Compound & Symmetry & System & Method & Result \\
\hline
orthorhombic tantalum(V) nitride & - & vanadium substituting for tantalum, Wyckoff position 8f, coordinated by 6 N at 2.09 Å on average & HSE & distance from the V atom to its nearest neighbour, N (charge -2) 2.01 Å; displacement of the V atom from the lattice site (charge -2) 0.07 Å \\
YAl$_3$N$_4$ & Cm, #8 & vanadium substituting for yttrium, atomically ordered alloy & HSE & distance from the V atom to its nearest neighbour, N (charge +2) 1.77 Å; displacement of the V atom from the lattice site (charge +2) 0.04 Å; distance from the V atom to its nearest neighbour, N (charge +1) 1.84 Å; displacement of the V atom from the lattice site (charge +1) 0.02 Å; distance from the V atom to its nearest neighbour, N (charge 0) 1.93 Å; displacement of the V atom from the lattice site (charge 0) 0.02 Å \\